Calculated properties

When gaseous InMe2(OSiMe3) (name: dimethyl(trimethylsiloxo)indium) is calculated with G0W0@ωB97X-D3(BJ)//ωB97X-D3(BJ) (remark: not checked against measurements), the binding energy of occupied level 8 (counted from the highest, with levels of like energy grouped) is 14.1 eV, the binding energy of occupied level 9 (counted from the highest, with levels of like energy grouped) is 14.3 eV, the binding energy of occupied level 10 (counted from the highest, with levels of like energy grouped) is 15.5 eV, the binding energy of occupied level 11 (counted from the highest, with levels of like energy grouped) is 21.7 eV, the binding energy of occupied level 12 (counted from the highest, with levels of like energy grouped) is 21.8 eV and the binding energy of occupied level 13 (counted from the highest, with levels of like energy grouped) is 22.5 eV.
When gaseous Te(CF3)Cl (name: chloro(trifluoromethyl)tellurium) is calculated with G0W0@ωB97X-D3(BJ)//ωB97X-D3(BJ) (remark: not checked against measurements), the binding energy of occupied level 8 (counted from the highest, with levels of like energy grouped) is 17.1 eV, the binding energy of occupied level 9 (counted from the highest, with levels of like energy grouped) is 18.5 eV, the binding energy of occupied level 10 (counted from the highest, with levels of like energy grouped) is 20.5 eV, the binding energy of occupied level 11 (counted from the highest, with levels of like energy grouped) is 21.3 eV, the binding energy of occupied level 12 (counted from the highest, with levels of like energy grouped) is 23.7 eV and the binding energy of occupied level 13 (counted from the highest, with levels of like energy grouped) is 25.8 eV.
We ran G0W0@ωB97X-D3(BJ)//ωB97X-D3(BJ) on gaseous AlMe(OH)2 (name: dihydroxo(methyl)aluminium) (remark: not checked against measurements) and found that its binding energy of occupied level 8 (counted from the highest, with levels of like energy grouped) is 17.5 eV, its binding energy of occupied level 9 (counted from the highest, with levels of like energy grouped) is 22.3 eV and its binding energy of occupied level 10 (counted from the highest, with levels of like energy grouped) is 30.6 eV.
When gaseous Sn(NCO)4 (name: tetrakis(isocyanato)tin) is calculated with G0W0@ωB97X-D3(BJ)//ωB97X-D3(BJ) (remark: not checked against measurements), the binding energy of occupied level 8 (counted from the highest, with levels of like energy grouped) is 18.4 eV, the binding energy of occupied level 9 (counted from the highest, with levels of like energy grouped) is 18.5 eV, the binding energy of occupied level 10 (counted from the highest, with levels of like energy grouped) is 21.3 eV, the binding energy of occupied level 11 (counted from the highest, with levels of like energy grouped) is 29.5 eV and the binding energy of occupied level 12 (counted from the highest, with levels of like energy grouped) is 34.6 eV.